Calculated properties

ordered AcAs<sub>0.25</sub>P<sub>0.75</sub> in Pm-3m was studied in G0W0@r²SCAN (with r²SCAN's spin-orbit coupling added), where its computed least direct gap by G0W0 with spin-orbit coupling equals 0.41 eV and its computed excess of the least direct gap over the band gap by G0W0 with spin-orbit coupling equals 0.00 eV.

Al<sub>3</sub>In<sub>4</sub>MgN<sub>12</sub>SbSnZn<sub>2</sub> in P1 was studied in G0W0@r²SCAN (with r²SCAN's spin-orbit coupling added), where its computed least direct gap by G0W0 with spin-orbit coupling equals 2.02 eV.

Within G0W0@r²SCAN (with r²SCAN's spin-orbit coupling added), AlInO<sub>3</sub> in Pnma is found to have a computed least direct gap by G0W0 with spin-orbit coupling of 4.75 eV and a computed excess of the least direct gap over the band gap by G0W0 with spin-orbit coupling of 0.00 eV.

Within G0W0@r²SCAN (with r²SCAN's spin-orbit coupling added), CdBeTe2 in I-42d is found to have a computed least direct gap by G0W0 with spin-orbit coupling of 2.77 eV and a computed excess of the least direct gap over the band gap by G0W0 with spin-orbit coupling of 0.00 eV.